With transition-state theory on rev-vdW-DF2//r²SCAN+rVV10, we obtain for the reaction F* + HfCl4 → Cl* + HfFCl3 on amorphous Si3N4 with 4.3 F and 4.3 NH per nm² (1.16 nm² cell, gas at 10 Pa) (remark: this method missed its lab check on sticking probabilities; its edge-sharing tetrahedra may be unusually reactive; one patch of a glass that a learned potential made; the slab has a lower form) a common logarithm of the net per-site reaction rate in s⁻¹ at 150 °C, competition from other reactions ignored of -5.3, a common logarithm of the net per-site reaction rate in s⁻¹ at 250 °C, competition from other reactions ignored of -4.4, a common logarithm of the net per-site reaction rate in s⁻¹ at 350 °C, competition from other reactions ignored of -3.9 and a common logarithm of the net per-site reaction rate in s⁻¹ at 450 °C, competition from other reactions ignored of -3.4.

Calculations on the reaction O-H* + Ru(tmm)(CO)3 → O-Ru(CO)3(tmm·H)* (Ru(tmm)(CO)3 = tricarbonyl(trimethylenemethane)ruthenium) at a full inhibitor layer of butyltrihydroxysilane (bound by Si(nBu)(OH)3 + H* → SiC4H11O2* + H2O; 2.8 per nm²), less one molecule per cell, on amorphous SiO2 with 4.1 OH per nm² (1.45 nm² cell, gas at 10 Pa) with transition-state theory on optB88-vdW//r²SCAN+rVV10 (remark: not checked against measurements; one patch of a glass that a learned potential made; the product can fall back, so it assumes a further step that takes 1 s; the slab has a lower form; with estimated vibrations) yield a common logarithm of the net per-site reaction rate in s⁻¹ at 150 °C, competition from other reactions ignored of -4.7, a common logarithm of the net per-site reaction rate in s⁻¹ at 250 °C, competition from other reactions ignored of -6.6 and a common logarithm of the net per-site reaction rate in s⁻¹ at 350 °C, competition from other reactions ignored of -7.8.

Calculations on the reaction HfCp2Cl2 → C10H9Cl2Hf* + H* (by C-H scission; HfCp2Cl2 = dichlorobis(cyclopentadienyl)hafnium) on clean Ru(0001) surface (in-plane cell area 1.01 nm², pressure of the gas 10 Pa) with transition-state theory on optB88-vdW//r²SCAN+rVV10 (remark: r2SCAN+rVV10 missed its lab check on sticking probabilities; a higher saddle may lie on the way; a lower path may exist; assumes that the H is carried off; other bonds change too; with estimated vibrations) yield a common logarithm of the net per-site reaction rate in s⁻¹ at 150 °C, competition from other reactions ignored of 4.1, a common logarithm of the net per-site reaction rate in s⁻¹ at 250 °C, competition from other reactions ignored of 4.1, a common logarithm of the net per-site reaction rate in s⁻¹ at 350 °C, competition from other reactions ignored of 4.0 and a common logarithm of the net per-site reaction rate in s⁻¹ at 450 °C, competition from other reactions ignored of 4.0.

With transition-state theory on ωB97M-V//r²SCAN+rVV10, we obtain for the reaction [I]* + Hf(NMe2)4 → NMe2* + [I]Hf(NMe2)3 (Hf(NMe2)4 = tetrakis(dimethylamido)hafnium) at a full inhibitor layer of iodoethane (bound by EtI → C2H5* + I*; 1.7 per nm²), less one molecule per cell, on amorphous HfO2 with 6.7 OH per 100 Å² of surface (in-plane cell area 1.19 nm², pressure of the gas 10 Pa) (remark: not checked against measurements; from a constrained structure, not a true saddle; in the adsorbed product the ligand only bridges to the surface; one patch of a glass that a learned potential made; other bonds change too; the constraint may raise the top; the separated products may be too high; with estimated vibrations) a common logarithm of the net per-site reaction rate in s⁻¹ at 150 °C, competition from other reactions ignored of -3.3, a common logarithm of the net per-site reaction rate in s⁻¹ at 250 °C, competition from other reactions ignored of -2.8 and a common logarithm of the net per-site reaction rate in s⁻¹ at 350 °C, competition from other reactions ignored of -3.3.

With transition-state theory on rev-vdW-DF2//r²SCAN+rVV10, we obtain for the reaction Hf(NMe2)4 → C8H23HfN4* + H* (by C-H scission; Hf(NMe2)4 = tetrakis(dimethylamido)hafnium) at a full inhibitor layer of ethanol (bound by EtOH → C2H5O* + ½ H2; 4.7 per nm²) on clean Cu(111) surface (in-plane cell area 1.48 nm², pressure of the gas 10 Pa) (remark: not checked against measurements; a product has no bond to the surface, and might desorb; assumes that the H is carried off; no saddle was found; the inhibitors move aside, over an unknown barrier; the products lie above the transition state; with estimated vibrations) a common logarithm of the net per-site reaction rate in s⁻¹ at 150 °C, competition from other reactions ignored of -15.7, a common logarithm of the net per-site reaction rate in s⁻¹ at 250 °C, competition from other reactions ignored of -13.7 and a common logarithm of the net per-site reaction rate in s⁻¹ at 350 °C, competition from other reactions ignored of -12.2.

Calculations on the reaction Ru(EtCp)2 → C14H17Ru* + H* (by C-H scission; Ru(EtCp)2 = bis(ethylcyclopentadienyl)ruthenium) at a full inhibitor layer of acetic acid (bound by AcOH → C2H3O* + O* + ½ H2; 3.9 per nm²) on bare Mo(110) (1.54 nm² cell, gas at 10 Pa) with transition-state theory on optB88-vdW//r²SCAN+rVV10 (remark: not checked against measurements; assumes that the H is carried off; with estimated vibrations) yield a common logarithm of the net per-site reaction rate in s⁻¹ at 150 °C, competition from other reactions ignored of -7.2, a common logarithm of the net per-site reaction rate in s⁻¹ at 250 °C, competition from other reactions ignored of -6.1 and a common logarithm of the net per-site reaction rate in s⁻¹ at 350 °C, competition from other reactions ignored of -5.3.

Calculations on the reaction Ru(tmm)(CO)3 → Ru(tmm)(CO)2* + CO* (Ru(tmm)(CO)3 = tricarbonyl(trimethylenemethane)ruthenium) at a full inhibitor layer of acetic acid (bound by AcOH → C2H3O2* + ½ H2; 7.4 per nm²) on bare W(110) (1.48 nm² cell, gas at 10 Pa) with transition-state theory on r²SCAN+rVV10 (remark: not checked against measurements; from a constrained structure, not a true saddle; the final products' energy is unknown; with estimated vibrations) yield a common logarithm of the net per-site reaction rate in s⁻¹ at 150 °C, competition from other reactions ignored of -80.0, a common logarithm of the net per-site reaction rate in s⁻¹ at 250 °C, competition from other reactions ignored of -65.3 and a common logarithm of the net per-site reaction rate in s⁻¹ at 350 °C, competition from other reactions ignored of -55.3.

With transition-state theory on r²SCAN+rVV10, we obtain for the reaction SiH2Cl2 → SiH2Cl* + Cl* on amorphous Al2O3 with 7.2 OH per 100 Å² of surface (in-plane cell area 1.11 nm², pressure of the gas 10 Pa) (remark: this method missed its lab check on sticking probabilities; a product has no bond to the surface, and might desorb; includes a surface proton's move; one patch of a glass that a learned potential made; other bonds change too; the product can fall back, so it assumes a further step that takes 1 s; the slab has a lower form; with estimated vibrations) a common logarithm of the net per-site reaction rate in s⁻¹ at 150 °C, competition from other reactions ignored of -2.9, a common logarithm of the net per-site reaction rate in s⁻¹ at 250 °C, competition from other reactions ignored of -5.0, a common logarithm of the net per-site reaction rate in s⁻¹ at 350 °C, competition from other reactions ignored of -6.4 and a common logarithm of the net per-site reaction rate in s⁻¹ at 450 °C, competition from other reactions ignored of -7.4.

With transition-state theory on r²SCAN+rVV10, we obtain for the reaction Ru(dmbd)(CO)3 → Ru(CO)3* + dmbd* (Ru(dmbd)(CO)3 = tricarbonyl(2,3-dimethylbutadiene)ruthenium) at a full inhibitor layer of ethanol (bound by EtOH → C2H5O* + ½ H2; 6.7 per nm²) on clean (100)-oriented TiN surface (in-plane cell area 1.78 nm², pressure of the gas 10 Pa) (remark: not checked against measurements; from a constrained structure, not a true saddle; the final products' energy is unknown; with estimated vibrations) a common logarithm of the net per-site reaction rate in s⁻¹ at 150 °C, competition from other reactions ignored of -49.9, a common logarithm of the net per-site reaction rate in s⁻¹ at 250 °C, competition from other reactions ignored of -41.1 and a common logarithm of the net per-site reaction rate in s⁻¹ at 350 °C, competition from other reactions ignored of -35.0.